Computed values

We ran r2SCAN on Pd in Fm-3m, No. 225 (remark: doubtful) and found that its crystal density is 11.79 g/cm³. Experimentally, Pd (Fm-3m) has a density of 12.02 g/cm³ (wrought metal).